## FeCoB2 in Pmc21, (010) surface, 3.9 Å film
DFT (PBEsol) results
average nearest-neighbor distance: 1.857 Å
film thickness t from the outermost nuclear positions: 2.780 Å
closest atom–atom distance: 1.690 Å

## MnFe2 (10-10) in P-3m1, no. 164, 6.8-Å-thick slab
DFT (PBEsol) results
average nearest-neighbor distance: 2.341 Å
film thickness t from the outermost nuclear positions: 5.728 Å
closest atom–atom distance: 2.253 Å

## Mg2SnZn3S3Se3 (10-10) in P31m, no. 157, 6.0-Å-thick slab
DFT (PBE) results
average nearest-neighbor distance: 2.407 Å
film thickness t from the outermost nuclear positions: 4.980 Å
closest atom–atom distance: 2.293 Å

## CdGeBr6 in R3, no. 146, sheet, 2 ML
r²SCAN+D3(BJ) results
average nearest-neighbor distance: 2.532 Å
distance between the outermost atomic planes: 9.124 Å
avg. interlayer spacing: 6.160 Å